hydroxylated wurtzite ZnO(0001), with 5.6 bridging OH per nm², after replacing 5.5 OH per nm² by Cl, reaction OH(surface) + 1/2 Cl2(g) → Cl(surface) + 1/2 O2(g) + 1/2 H2(g), 1.08 nm² cell / HSE06//r2SCAN+rVV10 (remark: not checked against measurements; the polar slab has an unscreened field) / mean energy change of the reaction on going from zero to this coverage 0.69 eV
initially bare amorphous HfO2, after adsorbing 7.5 HCl per nm², reaction HCl(g) → HCl(surface, split or whole), 1.20 nm² cell / rev-vdW-DF2//r2SCAN+rVV10 (remark: not checked against measurements; a rebuilt layer, which a real surface needn't reach; one patch of a glass that a learned potential made) / mean energy change of the reaction on going from zero to this coverage -1.19 eV / incremental reaction energy, averaged from 5.0 per nm² up to this coverage -0.56 eV
reorganized amorphous Si3N4 surface with NH2 and NH terminations after displacement of 0.9 NH2 nm⁻² by F, reaction NH2(surface) + HF(g) → F(surface) + NH3(g), A = 1.16 nm² per surface cell / RPBE//r2SCAN+rVV10 (remark: not checked against measurements; its edge-sharing tetrahedra may be unusually reactive; one patch of a glass that a learned potential made) / mean energy change of the reaction on going from zero to this coverage -1.20 eV
Si(111), with one H on each top Si atom, after replacing 2.6 H per nm² by I, reaction H(surface) + 1/2 I2(g) → I(surface) + 1/2 H2(g), 1.15 nm² cell / HSE06//r2SCAN+rVV10 (remark: r2SCAN+rVV10 missed its lab check on metals) / mean energy change of the reaction on going from zero to this coverage -0.82 eV
initially clean Mo(100) after adsorption of 5.1 N atoms per nm², reaction 1/2 N2(g) → N(surface), A = 0.79 nm² per surface cell / RPBE//r2SCAN+rVV10 (remark: r2SCAN+rVV10 missed its lab check; r2SCAN+rVV10's magnetism here may be an artefact) / mean energy change of the reaction on going from zero to this coverage -2.14 eV / incremental reaction energy, averaged from 2.5 per nm² up to this coverage -2.23 eV
initially clean Al(100) after adsorption of 12.6 Cl atoms per nm², reaction Cl(g) → Cl(surface), A = 1.27 nm² per surface cell / r2SCAN+rVV10 (remark: this method missed its lab check; a rebuilt layer, which a real surface needn't reach) / mean energy change of the reaction on going from zero to this coverage -3.71 eV
initially clean m-ZrO2(-111) with an adsorbed HCl density of 5.3 × 10¹⁴ cm⁻², reaction HCl(g) → HCl(surface, split or whole), A = 1.33 nm² per surface cell / HSE06//r2SCAN+rVV10 (remark: not checked against measurements; a rebuilt layer, which a real surface needn't reach) / mean energy change of the reaction on going from zero to this coverage -1.40 eV / incremental reaction energy, averaged from 3.0 per nm² up to this coverage -1.14 eV
initially clean rutile TiO2(110) with 7.8 adsorbed HBr molecules per nm², reaction HBr(g) → HBr(surface, split or whole), A = 1.15 nm² per surface cell / rev-vdW-DF2//r2SCAN+rVV10 (remark: not checked against measurements; sensitive to the slab's thickness) / mean energy change of the reaction on going from zero to this coverage -0.69 eV / incremental reaction energy, averaged from 5.2 per nm² up to this coverage -0.33 eV